Calculated properties

compound, symmetry, system, method, remark, substitution energy E_sub [eV]
ilmenite-type ZnSiO3, R-3, "B substituting for Zn, 1 in 8", GGA-PBEsol, -, 1.95
dilithium cuprate (Li2CuO2), C2/m, "Se_O, substituted fraction x = 1/12", GGA-PBEsol, -, 3.38
BaCa3Al8, P3m1, "Hf_Ca (next to 12 Al, 3 Ba and 1 Ca), substituted fraction x = 1/9", r²SCAN, doubtful: it includes the strain energy of another functional's geometry, 0.94
LaPt2Ga, Pnma, "Pd_Pt (5-fold site), substituted fraction x = 1/16", HSE, -, 0.29
Mo2CSi, P-6m2, "V substituting for Mo, 1 in 18", r²SCAN, -, -0.25
GeBi2Te4, R-3m, "W substituting for Bi, 1 in 8", DFT-LDA, doubtful: it includes the strain energy of another functional's geometry, 2.70
wurtzite magnesium telluride, -, "Re_Mg, substituted fraction x = 1/24", r2SCAN+D3(BJ), doubtful: it includes the strain energy of another functional's geometry, 5.59
triiron tetraoxide (Fe3O4), I4_1/amd, "Os_Fe (6-fold site), substituted fraction x = 1/12", BLYP, doubtful: it includes the strain energy of another functional's geometry, 1.13
L12 TaIr3, Pm-3m, "Mn_Ta, substituted fraction x = 1/8", r2SCAN+rVV10, doubtful, 2.08
CoGaGe, Pnma, "Al_Co, substituted fraction x = 1/8", PET-OMat-S (machine-learned potential), -, 1.18
RuAsSe, P2_1, "Ge_As (site 1 of 2), substituted fraction x = 1/12", GGA-PBEsol, -, 0.76
Mg5Ni, P-62m, "Ca_Mg (next to 10 Mg and 2 Ni), substituted fraction x = 1/30", HSE, -, 0.59
SnPtS3Se, Cm, "As_Se (next to 3 Sn), substituted fraction x = 1/6", r2SCAN+D3(BJ), -, 1.86
9R-barium ruthenium trioxide, -, "Na_Ba (site 2 of 2), substituted fraction x = 1/6", HSE, doubtful: the cell isn't fully relaxed, 3.75
HfPt2NiSi4, Pm, "Ge_Si (next to 2 Ni), substituted fraction x = 1/16", HSE, -, 0.38
Ca2Rh4NiB4, Fmmm, "Zr_Ca, substituted fraction x = 1/8", r2SCAN+SOC, doubtful: it includes the strain energy of another functional's geometry, 0.56